Computed values

GaN (P63mc), wurtzite structure, in shear on (10-11) along [-12-10], other stresses relaxed by RPBE (remark: not checked against measurements) => engineering shear strain at peak shear stress 31.5 %
BaTiO3 (P4mm, No. 99), tetragonal perovskite structure, in shear on (010) along [100], other stresses relaxed by RPBE (remark: not checked against measurements; in r2SCAN the structure is unstable, or nearly so, even before it's strained; earlier instabilities weren't tested) => engineering shear strain at peak shear stress 24.5 %
InP (F-43m, No. 216), fully relaxed (110)[001] shear deformation by RPBE (remark: not checked against measurements) => engineering shear strain at peak shear stress 28.9 %
W (Im-3m, No. 229), fully relaxed (112)[11-1] shear deformation by RPBE (remark: not checked against measurements; in r2SCAN an instability sets in before the peak) => engineering shear strain at peak shear stress 35 %
Ge (Fd-3m, No. 227), fully relaxed (111)[1-10] shear deformation by PBEsol (remark: not checked against measurements) => engineering shear strain at peak shear stress 22.5 %
NiSi (Pnma, No. 62), MnP structure with b < a < c, sheared on the (010) plane in the [100] direction, remaining stresses relaxed to zero by RPBE (remark: not checked against measurements; not well converged with the k-mesh, so an early peak may not be real) => engineering shear strain at peak shear stress 15.9 %
LiTaO3 (R3c, No. 161), LiNbO3-type crystal, [01-1-1] shear loading on (01-12), cell otherwise free to relax by RPBE (remark: not checked against measurements; the crystal gives way abruptly) => engineering shear strain at peak shear stress 9.6 %
RuAl (Pm-3m), in shear on (123) along [-1-11], other stresses relaxed by PBEsol (remark: not checked against measurements; in r2SCAN an instability sets in before the peak) => engineering shear strain at peak shear stress 22.5 %
HfO2 (P21/c, No. 14), baddeleyite type, a < b < c, β = 100°, shear plane (011), shear direction [-100], all other σij = 0 by r2SCAN (remark: not checked against measurements; the functionals may not fail in the same way) => engineering shear strain at peak shear stress 15.8 %
ZnO (P63mc, No. 186), B4 structure, fully relaxed (pure) shear in the (10-10)[0001] system by RPBE (remark: not checked against measurements; in r2SCAN an instability sets in before the peak; the crystal gives way abruptly) => engineering shear strain at peak shear stress 35 %
Au (Fm-3m, No. 225), fully relaxed (110)[001] shear deformation by r2SCAN (remark: not checked against measurements; in r2SCAN an instability sets in before the peak) => engineering shear strain at peak shear stress 14 %
GaAs (F-43m, No. 216), fully relaxed (110)[1-10] shear deformation by PBEsol (remark: not checked against measurements; another distortion may set in much earlier) => engineering shear strain at peak shear stress 28 %
C (P63/mmc, No. 194), graphite-type structure, (0001)[2-1-10] shear, all other stress components relaxed by r²SCAN+rVV10 (remark: not checked against measurements; so low a stress is rough, and there may be a later peak) => engineering shear strain at peak shear stress 10.5 %
Si (Fd-3m, No. 227), fully relaxed (111)[11-2] shear deformation by PBEsol (remark: not checked against measurements) => engineering shear strain at peak shear stress 28 %
Al2O3 (R-3c, No. 167), corundum lattice, sheared along [1-100] on the (11-20) plane, remaining stresses kept at zero by r2SCAN (remark: not checked against measurements; in r2SCAN an instability sets in before the peak) => engineering shear strain at peak shear stress 17.5 %
Ta (Im-3m, No. 229), fully relaxed (110)[001] shear deformation by r2SCAN (remark: not checked against measurements; in r2SCAN an instability sets in before the peak) => engineering shear strain at peak shear stress 31.5 %
Nb (Im-3m), in shear on (112) along [-1-11], other stresses relaxed by r2SCAN (remark: not checked against measurements; the structure may change to another form before the highest stress) => engineering shear strain at peak shear stress 21 %
MgO (Fm-3m, No. 225), fully relaxed (111)[1-10] shear deformation by RPBE (remark: not checked against measurements; in r2SCAN an instability sets in before the peak) => engineering shear strain at peak shear stress 24.5 %
Pt (Fm-3m, No. 225), fully relaxed (001)[110] shear deformation by r2SCAN (remark: not checked against measurements; a lower, probably false magnetic state was set aside; sensitive to the electronic smearing; in r2SCAN an instability sets in before the peak) => engineering shear strain at peak shear stress 14 %
AlN (P63mc), wurtzite structure, in shear on (11-20) along [0001], other stresses relaxed by PBEsol (remark: not checked against measurements; in r2SCAN an instability sets in before the peak) => engineering shear strain at peak shear stress 28 %
Ni (Fm-3m, No. 225), fully relaxed (001)[100] shear deformation by r2SCAN (remark: not checked against measurements) => engineering shear strain at peak shear stress 12.2 %
SiC (P63mc, No. 186), 4H phase, sheared along [-12-10] on (10-10), remaining stresses zero by RPBE (remark: not checked against measurements) => engineering shear strain at peak shear stress 28 %
SrTiO3 (Pm-3m), cubic perovskite structure, in shear on (110) along [1-10], other stresses relaxed by RPBE (remark: not checked against measurements; in r2SCAN the structure is unstable, or nearly so, even before it's strained; earlier instabilities weren't tested) => engineering shear strain at peak shear stress 31.5 %
CdTe (F-43m, No. 216), fully relaxed (111)[1-10] shear deformation by PBEsol (remark: not checked against measurements) => engineering shear strain at peak shear stress 35 %
CaF2 (Fm-3m), fluorite-type structure, in shear on (001) along [100], other stresses relaxed by r2SCAN (remark: not checked against measurements; in r2SCAN an instability sets in before the peak) => engineering shear strain at peak shear stress 42 %
Ag (Fm-3m, No. 225), fully relaxed (111)[11-2] shear deformation by RPBE (remark: not checked against measurements; so low a stress is rough, and there may be a later peak) => engineering shear strain at peak shear stress 14 %
Fe (Im-3m, No. 229), fully relaxed (001)[100] shear deformation by r2SCAN (remark: not checked against measurements; functionals differ widely for this metal) => engineering shear strain at peak shear stress 14 %
NbN (Fm-3m, No. 225), fully relaxed (110)[1-10] shear deformation by r2SCAN (remark: not checked against measurements; in r2SCAN the structure is unstable, or nearly so, even before it's strained; earlier instabilities weren't tested) => engineering shear strain at peak shear stress 17.5 %
WSi2 (I4/mmm), C11b structure, in shear on (011) along [100], other stresses relaxed by RPBE (remark: not checked against measurements; in r2SCAN an instability sets in before the peak) => engineering shear strain at peak shear stress 17.5 %
Ga2O3 (C2/m, No. 12), β-Ga2O3 structure, b < c < a, β = 104°, (001)[010] shear, other stress components relaxed by PBEsol (remark: not checked against measurements) => engineering shear strain at peak shear stress 10.5 %